Calculated properties

Q: What does DFT-r2SCAN give for the H-N interstitial pair in Nb (space group Im-3m) (108-atom host supercell) (remark: not checked against measurements; the interaction reaches far, so further shells and periodic images may matter)?
A: The Eb of the most stable configuration found (Eb > 0 for attraction) is 0.076 eV.

Q: What does PBE0-D3(BJ)//ωB97X-D3(BJ) give for the gas-phase dissociative electron attachment e⁻ + Sb(NEtMe)2(OH) → Sb(NEtMe)2 + OH⁻ (remark: not checked against measurements)?
A: The 0 K thermochemical limit for the reaction is 1.95 eV.

Task: estimate the rev-vdW-DF2 result for H loss from CH3NH* to give CH3N* and H* on the Si-terminated (210) facet of HfSi (axis convention b < c < a) (remark: not checked against measurements).
Answer: reaction energy with each species adsorbed separately -0.64 eV

Task: estimate the rev-vdW-DF2 result for Al(CH3)2 on the Al/Cu-terminated (101) facet of the θ phase of CuAl2 (remark: this method missed its lab check).
Answer: formation energy E_f with respect to solid aluminum and gaseous CH4 and H2 0.56 eV

Task: estimate the r²SCAN with semicore states result for an O atom (bonded to 1 Ga and 2 Zn at 1.84 to 1.99 Å) in amorphous gallium zinc oxide with an atomic Ga:Zn ratio of 1:1 (melt-quench model no. 3, without defects) (remark: such values missed their lab check; a learned potential made the glass).
Answer: nuclear quadrupole coupling constant C_Q of ¹⁷O 4.36 MHz

Task: estimate the ωB97M-V//r²SCAN+rVV10 result for SF6 adsorbed at a hydroxylated wurtzite ZnO(0001) surface bearing 5.6 OH in bridging sites per nm² (molecular adsorption, coverage 0.92 nm⁻²) (remark: not checked against measurements; the slab has an unscreened polarization field).
Answer: adsorption energy E_ads (negative = exothermic) -0.31 eV

Q: What does DFT-HSE06 give for a defect pair of Fe incorporated on the Ga sublattice and Li incorporated on the Ga sublattice in GaN (lowest-energy structure taken separately for each charge) (remark: not checked against measurements)?
A: The lowest eigenvalue of the elastic dipole tensor in charge state -1, with the Fermi level at the VBM (positive for lattice expansion) is 0.9 eV, the median eigenvalue of Pij for q = -1 and EF = Ev (positive = lattice expansion) is 2.9 eV and the highest principal component of the elastic dipole tensor, P_max (charge state -1, Fermi level at the valence band maximum, positive for expansion of the host) is 3.6 eV.

Task: estimate the ωB97M-V/C-PCM//B3LYP-D4 result for the aqueous cleavage of the Si-N bond of Si(NH2)(OH)2-NH2 (a cluster model of silicon nitride) by water (helped by H3PO4) (3 further explicit waters, etchant at 1 mol/L, associative path) (remark: this method missed its lab check).
Answer: G_rel of intermediate 2 (adduct, 25 °C, reference: reactants at infinite separation) -6.5 kJ/mol and free energy at 25 °C of the second activated complex (2 hydrogen transfers) relative to the sum of the individual reactant free energies -8.1 kJ/mol

Task: estimate the RPBE//rev-vdW-DF2 result for the reaction Ni(tmeda)Cl2* + O* → Ni(CH3N(CH3)CH2CHN(CH3)CH3)Cl2* + OH* on Ni(111) (tmeda: tetramethylethylenediamine) (remark: the barrier may be far too high, as the path may not begin at the reactant's lowest pose; only an estimate, as no saddle converged).
Answer: activation energy Ea (reference: reactants adsorbed separately) 2.37 eV

Q: What does ωB97M-V//ωB97X-D3(BJ) give for the gas-phase ligand exchange RhH2F4 + SiH4 → RhH3F3 + SiH3F (remark: not checked against measurements; a species has a lower, rearranged form; a species is a high-lying quartet, not what would really form)?
A: The enthalpy of reaction at 298 K is -270.5 kJ/mol, the free enthalpy of reaction ΔrG at 100 °C and 1 bar is -277.6 kJ/mol, the free enthalpy of reaction ΔrG at 200 °C and 1 bar is -279.2 kJ/mol, the free enthalpy of reaction ΔrG at 300 °C and 1 bar is -280.7 kJ/mol and the free enthalpy of reaction ΔrG at 400 °C and 1 bar is -282.0 kJ/mol.

Q: What does DFT-r2SCAN give for H_i near the o-HfO2(100)/a-SiO2 interface (0.9 Å into the amorphous SiO2 from interface 1, bonded to 1 O at charge +1, bonded to 1 Si at charge -1, Fermi level at the VBM of orthorhombic HfO2, against H2 molecules) (remark: one site in one model; the H stays a proton, with its electrons on the stack's own atoms; not checked against measurements)?
A: The E_f (q = 0) is 2.08 eV.

Q: What does HSE06 ΔSCF give for an O atom (bonded to 3 La at 2.26 to 2.56 Å; 2.4 Å from the defect's centre; 5.3 Å into the amorphous La2O3 from the interface) at an O vacancy (charge +1; spin moment 1 μB; 3.5 Å into the amorphous La2O3 from the interface) in a stack of amorphous HfO2 capped with amorphous La2O3 (remark: atoms' shifts narrowly missed their lab check; one small model of the interface; the mean of any spin-split line)?
A: The ΔBE (O 1s, same atom, with defect minus without) is 0.09 eV.

Q: What does LAK + Landauer transport give for the C-decorated Σ5 (310)[001] symmetric tilt grain boundary in bcc W (at interstitial sites, 3.15 atoms nm⁻² of solute) (remark: the same calculation in r2SCAN missed its lab check on pure metals' clean boundaries; the solute changed the boundary's structure; may not be converged)?
A: The impurity-induced excess boundary resistance (resistance × area) is 0.51 fΩ m², the ASR (area-specific resistance) is 1.80 fΩ m², the mean electron reflection probability is 57.9 % and the area-normalised Landauer conductance, G/A is 0.3224 ×10¹⁵ S/m².

Q: What does harmonic transition-state theory on rev-vdW-DF2 give for the surface step TiCl* + H* → Ti* + HCl* on Ti5Si3(0001) terminated by both Si and Ti (remark: this method missed its lab check on barriers; the program warned about an electronic state; the path's real top is probably higher; probably too high; only an estimate, as no saddle converged)?
A: The log10 k_fwd (s⁻¹ per site, unit coverages) at 200 °C is -21.8, the log10 k_fwd (s⁻¹ per site, unit coverages) at 300 °C is -15.3, the log10 k_fwd (s⁻¹ per site, unit coverages) at 400 °C is -10.7 and the log10(k_rev/s⁻¹) at 300 °C, per site at unit coverages is 12.5.

Q: What does rev-vdW-DF2 give for an ordered monolayer of the sulfonic acid C6H6O3S (R-SO3H → RSO3* + ½ H2, R = phenyl) on clean Cu(100) (Γ = 4.51 molecules nm⁻², 2/cell) (remark: this kind of calculation missed its lab check; such changes were mostly too negative)?
A: The change in work function after coating (Δφ) is -1.97 eV.

Task: estimate the DFT-r2SCAN result for Cu incorporated on the Zr sublattice in zircon (ZrSiO4) (remark: the spin is unsure).
Answer: local magnetic moment on the Cu atom in charge state -1, within its PAW sphere 0.98 Bohr magnetons and local magnetic moment on the Cu atom in charge state -2, within its PAW sphere 0.77 Bohr magnetons